HfMoSi (space group P$\bar{6}$2m) by PET-OMAD-S (machine-learned potential) -> lowest optical phonon at the zone centre (negative if imaginary) 90.47 cm⁻¹
Mg$_2$AgInSe$_4$ (space group I$\bar{4}$2m), under 3 GPa pressure by r2SCAN0 -> calculated smallest direct gap 3.283 eV
Na$_2$LiAu$_3$C$_6$ (space group R32) by SevenNet-l3i5+D3(BJ) (machine-learned potential) -> formation energy 0.31 eV per atom
Pb4Sn2SeSTe4 (space group Cm) by r2SCAN -> formation energy -0.47 eV per atom
WPt$_2$ (space group Immm), (001)-plane biaxial strain: +3%, cell clamped out of plane by PET-OMAD-S (machine-learned potential) -> energy relative to the unstrained cell 54.20 meV/atom, mean in-plane stress, positive in tension 18.04 GPa
PbSi$_8$C (space group R3m) by BEEF-vdW -> density of states within about 0.2 eV of the Fermi level 0.150 states/eV per atom
BAl$_3$PSb$_3$ (space group R3m) by HSE06 -> formation energy 0.13 eV per atom
SnZnSe2 (space group Cm) by PET-OMAD-S (machine-learned potential) -> formation energy -0.43 eV per atom
Rb$_2$CuAuC$_4$ (space group Pmmm) by HSE06 -> highest zone-centre vibration of the computed cell 2081 cm⁻¹, energy of mixing from RbCuC2 and RbAuC2 in the P42/mmc structure 0.220 meV/atom
Co$_2$CuSi$_2$ (space group P4/mbm) by LAK (remark: doubtful: it includes the strain energy of another functional's geometry) -> formation energy -0.13 eV per atom
CaTl$_2$SnSe$_4$ (space group I$\bar{4}$2m) by BEEF-vdW -> calculated smallest direct gap 1.062 eV
yavapaiite-type SrGeP$_2$O$_8$ (space group C2/m), uniaxial [010] strain of -1% by r2SCAN -> calculated band gap 5.34 eV
SrGaN (space group P4/nmm) by MACE-MPA-0 (machine-learned potential) (remark: without LO-TO splitting) -> highest zone-center phonon 617 cm⁻¹
TiZrZn$_2$ (space group Fm$\bar{3}$m) by MACE-MPA-0 (machine-learned potential) (remark: without LO-TO splitting) -> highest zone-center phonon 203 cm⁻¹
Ca$_2$AgCd (space group P4/mmm) by HSE06 -> formation energy -0.28 eV per atom
Sc$_6$NiRu$_2$Ir$_3$ (space group C2/m), uniaxial [010] strain of +3% by vdW-DF2 -> volume 17.8 Å³ per atom